Within LDA, a slab model of the (110) surface of barium telluride (BaTe) (approx. thickness 10 Å, Ca instead of the outermost Ba) is found to have an E_vac − E_VBM of 4.83 eV.
The (110) surface of orthorhombic tridymite (SiO2) (space group C2221) (4.4 Å film) was studied in LDA, where its E_vac − E_VBM equals 8.37 eV. Experiment gives SiO2 (amorphous) an ionisation energy of 9.4 eV.
A sheet of MoSeS (space group C2/m) (1 layer) was studied in PBE+D3(BJ), where its E_vac − E_VBM equals 5.54 eV.
The (100) facet of orthorhombic platinum monogermanide (film thickness 5.7 Å) was studied in r²SCAN (remark: doubtful: it includes the strain energy of another functional's geometry), where its surface energy equals 1.34 J m⁻².
The (100) surface of Pt2Si (space group I4/mmm) (7.9 Å film) was studied in GGA-PBEsol, where its surface energy equals 1.85 J m⁻².
A two-dimensional crystal of TiSnSe4 (titanium tin selenide) (space group P2/m, No. 10) (1 ML) was studied in MACE-MPA-0 (machine-learned potential) (remark: doubtful: it includes the strain energy of another functional's geometry), where its heat of formation equals -0.68 eV per atom.
Within LDA, the Mn-Fe-Pt-Ni compound MnFePtNi9 (space group Amm2, No. 38) is found to have a D(E) averaged from about 0.4 eV below to about 0.4 eV above E_F of 1.228 states/eV per atom, an electron spin polarization in an energy window around E_F of -26.89 % and a maximum local spin moment of 2.919 Bohr magnetons.
Ga substituting for Zn in MgZnO2 (space group P3m1) (under +3% of biaxial strain in the (0001) plane, 1 in 9) was studied in GGA-PBEsol, where its unit-cell parameter a equals 3.365 angstrom, its c-axis length equals 4.953 angstrom, its ⟨d⟩ from the doped site to its 4 NNs equals 1.904 angstrom and its relative variation of the volume per atom equals 1.035 %.
Within GGA-PBEsol, TiAlGa2O6 (titanium aluminum gallium oxide) (space group R3, No. 146) is found to have an atomic volume of 9.7 Å³/atom.
Within HSE06@PBE, the (100) facet of GeSiO4 (space group Cmmm, No. 65) (film thickness 9.1 Å) is found to have an E_vac − E_VBM of 9.19 eV.
CdMg3O4 (cadmium magnesium oxide) (space group Pm, No. 6) was studied in MACE-MPA-0 (machine-learned potential), where its heat of formation equals -2.34 eV per atom.
Within PET-MAD-S 1.6 (machine-learned potential), a neutral W-on-Mo antisite (site 3 of 3) in WMo3Se4Te4 (space group P3m1) (36-atom cell, from the pure elements) (remark: doubtful: it includes the strain energy of another functional's geometry) is found to have an E_form of 0.59 eV.